First-principles data

[r²SCAN+rVV10] Hf2S4Se6Sn3 (P3m1), -0.75% biaxial strain in the (0001) plane: harmonic mean of the directional hole effective masses = 0.289 m0
[r2SCAN meta-GGA] Al5CuRu4 (P4/mmm): reflectance at 589 nm = 44.24 %, n at 589 nm = 2.065, extinction coefficient at 589 nm = 2.328, n at 193 nm = 2.190, extinction coefficient at 193 nm = 1.462